Calculated properties

bare AlN(10-10), Ta atom (in Cl4Ta; bonded to 4 Cl, and to 2 N of the surface) of reacted TaCl5 (split into Cl4Ta (on Al and N) and Cl (on Al)), coverage 1.08 per nm²; PBEsol ΔSCF on r²SCAN+rVV10 geometries (remark: its lab check passed, but had no case like this; its calibration, in a metal, may not carry over; other products may be lower; less sure for a transition metal in a compound); core-level Ta 4f7/2 binding energy (from the vacuum level of the adsorbate-free surface, calibrated to one measured line) 30.34 eV
bare θ-TaN(0001), ending in Ta, surface Ta atom (bonded to 3 N and H, and to C and Si of the adsorbate; level with the adsorbate-free surface's top heavy atom; one of 2 alike) beside reacted SiMe3Cl (split into C2H6Si (on Ta), CH3 (on Ta) and Cl (on Ta)), adsorbed at an areal density of 1.12/nm²; PBEsol ΔSCF on r²SCAN+rVV10 geometries (remark: its lab check passed, but had no case like this; the surface is metastable, as it has a lower form; its calibration, in a metal, may not carry over; other products may be lower); core-level Ta 4f7/2 binding energy (from the Fermi level, calibrated to one measured line) 22.68 eV
bare Ta(110) slab, surface Ta atom (bonded to H and 10 Ta, and to C of the adsorbate; level with the adsorbate-free surface's top heavy atom; one of 2 alike) beside intact adsorbed aniline, adsorbed at an areal density of 0.81/nm²; RPBE ΔSCF on r²SCAN+rVV10 geometries (remark: its lab check passed, but had no case like this); core-level Ta 4f7/2 binding energy (from the Fermi level, calibrated to one measured line) 21.98 eV; core-level Ta 4f7/2 binding-energy shift (relative to the substrate's own line) 0.41 eV